Crystal & Space group & Theory & Remark & Formation energy from the elements [eV atom⁻¹] \\
\hline
orthorhombic HgAsNI2 & Amm2 & rev-vdW-DF2 & - & 0.2 \\
K2LiInCl6 & P4/mmm & PW91 & doubtful: it includes the strain energy of another functional's geometry & -1.6 \\